DFT results

crystal & system & functional & remark & ΔE$_{elec}$ of reaction [eV] & ΔG$_{rxn}$ (200 °C, each gas at 1 bar) [eV] & ΔG$_{rxn}$ (300 °C, each gas at 1 bar) [eV] & ΔG$_{rxn}$ (400 °C, each gas at 1 bar) [eV] \\
\hline
reaction Ir(cod)Cp(g) + 67/2 H2O2(g) → Ir(s) + 12 CO2(g) + CO(g) + 42 H2O(g) & cod: 1,5-cyclooctadiene & rev-vdW-DF2 & this method missed its lab check, putting depositions too far uphill & -103.04 & -117.38 & -120.21 & -122.96 \\
reaction Ta(CH3)3Cl2(g) + H2(g) + NH3(g) → TaN(s) + 3 CH4(g) + 2 HCl(g) & - & r2SCAN+rVV10//rev-vdW-DF2 & this method missed its lab check, putting depositions too far uphill & -2.63 & -3.53 & -3.70 & -3.87 \\
reaction 3 MoO2Br2(g) + 12 SiH3Cl(g) → MoSi2(s) + 2 MoOBr3(g) + 6 SiCl2(g) + 4 SiO(g) + 18 H2(g) & - & rev-vdW-DF2 & this method missed its lab check, putting depositions too far uphill & 11.82 & 1.84 & -0.03 & -1.91 \\
the reaction Mo(C6H6)2(g) + 12 O2(g) → Mo(s) + 12 CO2(g) + 6 H2(g) & - & rev-vdW-DF2 & this method missed its lab check, putting depositions too far uphill & -48.60 & -51.97 & -52.54 & -53.12 \\
the reaction Ni(EtCp)2(g) + 14 H2O2(g) → Ni(s) + 14 CO2(g) + 23 H2(g) & - & RPBE//rev-vdW-DF2 & this method missed its lab check, putting depositions too far uphill & -37.62 & -54.13 & -56.66 & -59.22 \\
reaction 2 Ni(dmap)2(g) + 13 Al(CH3)2Cl(g) → Ni2Al3(s) + 7/2 Al(dmap)(CH3)2(g) + 1/2 Al(dmap)Cl2(g) + 6 Al(CH3)Cl2(g) + 13/2 C2H2(g) + 13 H2(g) & dmap: 1-dimethylamino-2-propoxide & r2SCAN+rVV10//rev-vdW-DF2 & this method missed its lab check, putting depositions too far uphill & 12.08 & 2.47 & 0.97 & -0.57 \\
reaction Cu(hfac)(cod)(g) + 1/2 SiH(CH3)3(g) → Cu(s) + 1/2 Si(CH3)3(OC(CF3)(CHC(CF3)(O)))(g) + 1/2 Hhfac(g) + cod(g) & Hhfac: hexafluoroacetylacetone (enol), cod: 1,5-cyclooctadiene, hfac: hexafluoroacetylacetonate & r2SCAN+rVV10//rev-vdW-DF2 & this method missed its lab check, putting depositions too far uphill & -0.25 & -0.71 & -0.80 & -0.90 \\
reaction Hf(CH3)2Cp2(g) + 2 SiH2I2(g) → HfSi(s) + 2 CpH(g) + SiI4(g) + 1/2 C2H4(g) + H2(g) + CH4(g) & - & r2SCAN+rVV10//rev-vdW-DF2 & this method missed its lab check, putting depositions too far uphill & 0.74 & -0.65 & -0.94 & -1.23 \\
reaction Ti(N(CH3)2)4(g) + SiH3CH3(g) → TiSi(s) + 4 CH3NCH2(g) + 3 H2(g) + CH4(g) & - & rev-vdW-DF2 & this method missed its lab check, putting depositions too far uphill & 4.62 & 0.16 & -0.63 & -1.42 \\
reaction Co(EtCp)2(g) + 5 HCHO(g) → Co(s) + 2 cyclo[C(CHCH3)CHCHCHCH](g) + 5 CO(g) + 6 H2(g) & - & rev-vdW-DF2 & this method missed its lab check, putting depositions too far uphill & 4.09 & -1.51 & -2.44 & -3.38 \\
net deposition reaction HfI$_4$ (g) + 4 SiH$_2$Cl$_2$ (g) -> HfSi$_2$ (s) + 2 SiI$_2$ (g) + 8 HCl (g) & - & RPBE//rev-vdW-DF2 & this method missed its lab check, putting depositions too far uphill & 9.01 & 5.70 & 5.06 & 4.41 \\
ZrSi$_2$ deposition via ZrF$_4$(g) + 3 SiH$_3$CH$_3$(g) → ZrSi$_2$(s) + SiF$_4$(g) + 3 H$_2$(g) + 3 CH$_4$(g) & - & r2SCAN+rVV10//rev-vdW-DF2 & this method missed its lab check, putting depositions too far uphill & -2.13 & -3.18 & -3.41 & -3.64 \\
the reaction 18/5 CuAl(s) + Al(C2H5)3(g) → 2/5 Cu9Al4(s) + 3/4 Al4C3(s) + 15/4 CH4(g) & - & optB88-vdW//rev-vdW-DF2 & this method missed its lab check, putting depositions too far uphill & -2.78 & -4.30 & -4.57 & -4.83 \\
reaction Ti(N(CH3)2)3Cp(g) + N2H4(g) → TiN(s) + CpH(g) + HN(CH3)2(g) + 2 CH3NCH2(g) + 1/2 H2(g) + NH3(g) & - & rev-vdW-DF2 & this method missed its lab check, putting depositions too far uphill & -0.13 & -3.03 & -3.56 & -4.08 \\
reaction RuCp2(g) + 25/3 O3(g) → Ru(s) + 10 CO2(g) + 5 H2O(g) & - & optB88-vdW//rev-vdW-DF2 & this method missed its lab check, putting depositions too far uphill & -64.23 & -67.61 & -68.41 & -69.20 \\
reaction Mo2N(s) + MoI4(g) → 2 MoI2(s) + MoN(s) & - & optB88-vdW//rev-vdW-DF2 & this method missed its lab check, putting depositions too far uphill & -2.88 & -1.62 & -1.37 & -1.12 \\
reaction MoF$_5$(g) + 5/3 NH$_3$(g) → MoN(s) + 1/3 N$_2$(g) + 5 HF(g) & - & optB88-vdW//rev-vdW-DF2 & this method missed its lab check, putting depositions too far uphill & 1.17 & -0.45 & -0.75 & -1.05 \\
reaction Sc(acac)3(g) + 1/2 Si2H6(g) → ScSi(s) + 9/4 CH3C(O)CHCCH2(g) + 15/4 CO(g) + 21/4 H2(g) & acac: acetylacetonate & rev-vdW-DF2 & this method missed its lab check, putting depositions too far uphill & 14.62 & 6.42 & 4.99 & 3.55 \\
reaction 2 WOF4(g) + B2H6(g) → W(s) + WO2F2(g) + 2 BF3(g) + 3 H2(g) & - & rev-vdW-DF2 & this method missed its lab check, putting depositions too far uphill & -2.86 & -4.91 & -5.27 & -5.63 \\
reaction Rh(C2H4)2Cp(g) + 5 NH3(g) → Rh(s) + 2 C2H4(g) + 5 HCN(g) + 15/2 H2(g) & - & r2SCAN+rVV10//rev-vdW-DF2 & this method missed its lab check, putting depositions too far uphill & 11.64 & 4.21 & 3.04 & 1.85 \\
reaction Ni(CH2CHCH2)2(g) + 3 [Al(CH3)2Cl]2(g) → NiAl(s) + 2 Al(CH2CHCH2)(CH3)2(g) + 3 Al(CH3)Cl2(g) + 5 CH3(g) & - & r2SCAN+rVV10//rev-vdW-DF2 & this method missed its lab check, putting depositions too far uphill & 10.72 & 5.57 & 4.63 & 3.70 \\
reaction ZrF4(g) → ZrF4(s) & - & RPBE//rev-vdW-DF2 & this method missed its lab check, putting depositions too far uphill & -0.47 & 0.64 & 0.85 & 1.06 \\
reaction Ni(CH2CHCH2)Cp(g) + 2 SiH3CH3(g) → NiSi2(s) + CpH(g) + 3/2 C2H2(g) + 7/2 H2(g) + 2 CH3(g) & - & optB88-vdW//rev-vdW-DF2 & this method missed its lab check, putting depositions too far uphill & 6.04 & 2.36 & 1.71 & 1.05 \\
reaction TiF4(g) + 37/12 SiH3CH3(g) → TiSi2(s) + 1/3 SiF3CH3(g) + 3/4 SiF4(g) + 13/4 H2(g) + 11/4 CH4(g) & - & rev-vdW-DF2 & this method missed its lab check, putting depositions too far uphill & -2.28 & -3.42 & -3.67 & -3.92 \\
the reaction 5 MoCl5(g) + 3/2 Si2Cl6(g) + 17 H2(g) → Mo5Si3(s) + 34 HCl(g) & - & optB88-vdW//rev-vdW-DF2 & this method missed its lab check, putting depositions too far uphill & 9.49 & 2.29 & 0.79 & -0.68 \\
reaction 7 [Al(CH3)2Cl]2(g) + ZrI4(g) → ZrAl3(s) + 4 Al(CH3)2I(g) + 7 Al(CH3)Cl2(g) + 13 CH3(g) & - & rev-vdW-DF2 & this method missed its lab check, putting depositions too far uphill & 32.37 & 18.87 & 16.41 & 13.97 \\
reaction Ni(iPr-amd)2(g) + SiH4(g) → NiSi(s) + 2 CH3CH(CH3)NCHCH3(g) + 4/3 CH3CCH(g) + 2 HCN(g) + 13/3 H2(g) & iPr-amd: N,N'-diisopropylacetamidinate & rev-vdW-DF2 & this method missed its lab check, putting depositions too far uphill & 5.71 & -0.87 & -2.03 & -3.19 \\
the reaction Pt(CH3)2(cod)(g) + 10 O2(g) → Pt(s) + 10 CO2(g) + 9 H2(g) & cod: 1,5-cyclooctadiene & rev-vdW-DF2 & this method missed its lab check, putting depositions too far uphill & -38.59 & -44.41 & -45.34 & -46.30 \\
the reaction Co(acac)3(g) + 2 SiHCl3(g) + 21/2 H2(g) → CoSi2(s) + 2 CH3CCH(g) + 9/2 C2H4(g) + 6 HCl(g) + 6 H2O(g) & acac: acetylacetonate & rev-vdW-DF2 & this method missed its lab check, putting depositions too far uphill & 7.34 & 3.19 & 2.15 & 1.16 \\
the reaction 11/2 Al(N(CH3)2)3(g) + Ni(CH2CHCH2)Cp(g) → NiAl3(s) + 5/2 AlCp(g) + 12 CH3NCH2(g) + 9/2 HCN(g) + 16 H2(g) & - & optB88-vdW//rev-vdW-DF2 & this method missed its lab check, putting depositions too far uphill & 30.01 & 6.00 & 1.95 & -2.13 \\
reaction 13/5 Ti5Si3(s) + SiH4(g) → 11/5 Ti5Si4(s) + 2 TiH2(s) & - & rev-vdW-DF2 & not checked against measurements & -3.05 & -1.99 & -1.78 & -1.58 \\
reaction 3/4 ZrSi2(s) + SiHCl3(g) → 5/2 Si(s) + 3/4 ZrCl4(g) + 1/2 H2(g) & - & RPBE//rev-vdW-DF2 & this method missed its lab check, putting depositions too far uphill & -0.57 & -0.73 & -0.76 & -0.80 \\